Simulation summary

According to HSE06, NaLiPb2S3 (Cm, No. 8) (remark: doubtful: the cell and its end members may not have kept one structure) has an energy relative to the composition-weighted average of Na2Pb2S3 and Li2Pb2S3 in their C2/m forms of 17.54 meV/atom.